Simulation summary

MoO2Cl2 adsorbed on a full inhibitor layer of acetylacetone (enol) (bound by Hacac + NH2* → C5H7O2* + NH3; 3.4 per nm²) on amorphous Si3N4 with 4.3 NH2 and 4.3 NH per nm² (1.16 nm² cell) was studied in transition-state theory on rev-vdW-DF2//r2SCAN+rVV10 (remark: not checked against measurements; one patch of a glass that a learned potential made; the slab has a lower form; with estimated vibrations), where its Arrhenius activation energy of molecular desorption (400 °C) equals 0.70 eV, its log10 of the rate constant of molecular desorption in s⁻¹ (250 °C) equals 10.5, its log10 of the rate constant of molecular desorption in s⁻¹ (400 °C) equals 12.1 and its log10 of the rate constant of molecular desorption in s⁻¹ (550 °C) equals 13.0.
Within transition-state theory on r2SCAN+rVV10, tricarbonyl(trimethylenemethane)ruthenium adsorbed on a full inhibitor layer of (dimethylamino)trimethylsilane (bound by SiMe3(NMe2) → SiC5H14N* + ½ H2; 1.9 per nm²), less one molecule per cell, on bare Ru(0001) (1.57 nm² cell) (remark: not checked against measurements; with estimated vibrations) is found to have a Arrhenius activation energy of molecular desorption (250 °C) of 3.92 eV, a log10 of the prefactor of molecular desorption in s⁻¹ (250 °C) of 18.2, a log10 of the rate constant of molecular desorption in s⁻¹ (150 °C) of -28.6, a log10 of the rate constant of molecular desorption in s⁻¹ (250 °C) of -19.6 and a log10 of the rate constant of molecular desorption in s⁻¹ (350 °C) of -13.6.
Within transition-state theory on rev-vdW-DF2//r2SCAN+rVV10, (cyclopentadienyl)tris(dimethylamido)hafnium adsorbed on a full inhibitor layer of butanethiol (bound by BuSH → C4H9* + S* + ½ H2; 2.7 per nm²) on clean W(110) (1.48 nm² cell) (remark: not checked against measurements; with estimated vibrations) is found to have a Arrhenius activation energy of molecular desorption (250 °C) of 0.70 eV, a log10 of the rate constant of molecular desorption in s⁻¹ (150 °C) of 10.8 and a log10 of the rate constant of molecular desorption in s⁻¹ (250 °C) of 12.4.
Within transition-state theory on r2SCAN+rVV10, bis(ethylbenzene)molybdenum adsorbed on a full inhibitor layer of bis(dimethylamino)dimethylsilane (bound by SiMe2(NMe2)2 → SiC4H12N* + C2H6N*; 1.1 per nm²) on bare TiN(100) (1.78 nm² cell) (remark: not checked against measurements; a structure isn't fully relaxed; with estimated vibrations) is found to have a Arrhenius activation energy of molecular desorption (250 °C) of 0.72 eV, a log10 of the prefactor of molecular desorption in s⁻¹ (250 °C) of 18.4, a log10 of the rate constant of molecular desorption in s⁻¹ (150 °C) of 9.9, a log10 of the rate constant of molecular desorption in s⁻¹ (250 °C) of 11.6 and a log10 of the rate constant of molecular desorption in s⁻¹ (350 °C) of 12.6.
Within transition-state theory on HSE06-D3(BJ)//r2SCAN+rVV10, N,N-dimethylaniline adsorbed on amorphous HfO2 with 6.7 OH per nm² (1.19 nm² cell) (remark: not checked against measurements; one patch of a glass that a learned potential made) is found to have a Arrhenius activation energy of molecular desorption (250 °C) of 1.21 eV, a log10 of the rate constant of molecular desorption in s⁻¹ (150 °C) of 4.3, a log10 of the rate constant of molecular desorption in s⁻¹ (250 °C) of 7.0, a log10 of the rate constant of molecular desorption in s⁻¹ (350 °C) of 8.9 and a log10 of the rate constant of molecular desorption in s⁻¹ (450 °C) of 10.2.
Mo(CO)6 adsorbed on a full inhibitor layer of ethanol (bound by EtOH + OH* → C2H5O* + H2O; 5.4 per nm²) on amorphous Al2O3 with 7.2 OH per nm² (1.11 nm² cell) was studied in transition-state theory on HSE06-D3(BJ)//r2SCAN+rVV10 (remark: not checked against measurements; one patch of a glass that a learned potential made; the slab has a lower form; with estimated vibrations), where its Arrhenius activation energy of molecular desorption (250 °C) equals 0.49 eV, its log10 of the rate constant of molecular desorption in s⁻¹ (150 °C) equals 10.6, its log10 of the rate constant of molecular desorption in s⁻¹ (250 °C) equals 11.7 and its log10 of the rate constant of molecular desorption in s⁻¹ (350 °C) equals 12.5.
Within transition-state theory on optB88-vdW//r2SCAN+rVV10, SnCl4 adsorbed on amorphous SiO2 with 4.1 OH per nm² (1.45 nm² cell) (remark: not checked against measurements; one patch of a glass that a learned potential made; the slab has a lower form) is found to have a Arrhenius activation energy of molecular desorption (250 °C) of 0.76 eV, a log10 of the rate constant of molecular desorption in s⁻¹ (150 °C) of 7.2, a log10 of the rate constant of molecular desorption in s⁻¹ (250 °C) of 8.9, a log10 of the rate constant of molecular desorption in s⁻¹ (350 °C) of 10.1 and a log10 of the rate constant of molecular desorption in s⁻¹ (450 °C) of 10.9.
NH3 adsorbed on bare Mo(110) (1.12 nm² cell) was studied in transition-state theory on optB88-vdW//r2SCAN+rVV10 (remark: not checked against measurements), where its Arrhenius activation energy of molecular desorption (250 °C) equals 0.99 eV, its log10 of the rate constant of molecular desorption in s⁻¹ (150 °C) equals 3.3, its log10 of the rate constant of molecular desorption in s⁻¹ (250 °C) equals 5.6, its log10 of the rate constant of molecular desorption in s⁻¹ (350 °C) equals 7.1 and its log10 of the rate constant of molecular desorption in s⁻¹ (450 °C) equals 8.2.
Acetic acid adsorbed on Cu₂O(100) surface bearing 5.6 bridging OH groups per nm², representing the native oxide of copper (1.43 nm² cell) was studied in transition-state theory on rev-vdW-DF2//r2SCAN+rVV10 (remark: not checked against measurements), where its Arrhenius activation energy of molecular desorption (250 °C) equals 0.70 eV, its log10 of the rate constant of molecular desorption in s⁻¹ (150 °C) equals 9.0, its log10 of the rate constant of molecular desorption in s⁻¹ (250 °C) equals 10.6, its log10 of the rate constant of molecular desorption in s⁻¹ (350 °C) equals 11.6 and its log10 of the rate constant of molecular desorption in s⁻¹ (450 °C) equals 12.4.
MoO2Cl2 adsorbed on a full inhibitor layer of acetylacetone (enol) (bound by Hacac + OH* → C5H7O2* + H2O; 2.0 per nm²), less one molecule per cell, on amorphous TiO₂ surface with an OH density of 4.1 nm⁻² (1.46 nm² cell) was studied in transition-state theory on HSE06-D3(BJ)//r2SCAN+rVV10 (remark: not checked against measurements; a better pose may have been missed; one patch of a glass that a learned potential made; with estimated vibrations), where its Arrhenius activation energy of molecular desorption (400 °C) equals 1.20 eV, its log10 of the rate constant of molecular desorption in s⁻¹ (250 °C) equals 5.5, its log10 of the rate constant of molecular desorption in s⁻¹ (400 °C) equals 8.2 and its log10 of the rate constant of molecular desorption in s⁻¹ (550 °C) equals 9.8.
Within transition-state theory on r2SCAN+rVV10, SiH2I2 adsorbed on a full inhibitor layer of butanethiol (bound by BuSH → C4H9S* + ½ H2; 6.1 per nm²), less one molecule per cell, on clean Cu(111) (1.48 nm² cell) (remark: not checked against measurements; with estimated vibrations) is found to have a Arrhenius activation energy of molecular desorption (400 °C) of 0.71 eV, a log10 of the prefactor of molecular desorption in s⁻¹ (400 °C) of 16.9, a log10 of the rate constant of molecular desorption in s⁻¹ (250 °C) of 10.0, a log10 of the rate constant of molecular desorption in s⁻¹ (400 °C) of 11.6 and a log10 of the rate constant of molecular desorption in s⁻¹ (550 °C) of 12.5.
(dimethylamino)trimethylsilane adsorbed on amorphous MoO₃ surface bearing 4.1 OH groups per square nanometer, a model of the native oxide on Mo metal (1.46 nm² cell) was studied in transition-state theory on optB88-vdW//r2SCAN+rVV10 (remark: not checked against measurements; a lower, reacted state exists; an electron probably moves on adsorption; one patch of a glass that a learned potential made; the adsorbed molecule is an ion), where its Arrhenius activation energy of molecular desorption (250 °C) equals 0.98 eV, its log10 of the rate constant of molecular desorption in s⁻¹ (150 °C) equals 5.9, its log10 of the rate constant of molecular desorption in s⁻¹ (250 °C) equals 8.2, its log10 of the rate constant of molecular desorption in s⁻¹ (350 °C) equals 9.7 and its log10 of the rate constant of molecular desorption in s⁻¹ (450 °C) equals 10.7.
Dicarbonyl(methylcyclopentadienyl)(nitrosyl)molybdenum adsorbed on AlN(0001) with θ(NH₂) = 0.75 and θ(NH₃) = 0.25 per top-layer Al atom (1.00 nm² cell) was studied in transition-state theory on r2SCAN+rVV10 (remark: not checked against measurements; the polar slab has an unscreened field), where its Arrhenius activation energy of molecular desorption (250 °C) equals 0.59 eV, its log10 of the prefactor of molecular desorption in s⁻¹ (250 °C) equals 17.7, its log10 of the rate constant of molecular desorption in s⁻¹ (150 °C) equals 10.7, its log10 of the rate constant of molecular desorption in s⁻¹ (250 °C) equals 12.0 and its log10 of the rate constant of molecular desorption in s⁻¹ (350 °C) equals 12.9.
Within transition-state theory on rev-vdW-DF2//r2SCAN+rVV10, HfCl4 adsorbed on a full inhibitor layer of ethanol (bound by EtOH + OH* → C2H5O* + H2O; 4.7 per nm²), less one molecule per cell, on amorphous Ta₂O₅ surface with an OH density of 4.7 nm⁻² (1.27 nm² cell) (remark: not checked against measurements; one patch of a glass that a learned potential made; the slab has a lower form; with estimated vibrations) is found to have a Arrhenius activation energy of molecular desorption (250 °C) of 1.02 eV, a log10 of the rate constant of molecular desorption in s⁻¹ (150 °C) of 5.3, a log10 of the rate constant of molecular desorption in s⁻¹ (250 °C) of 7.6 and a log10 of the rate constant of molecular desorption in s⁻¹ (350 °C) of 9.2.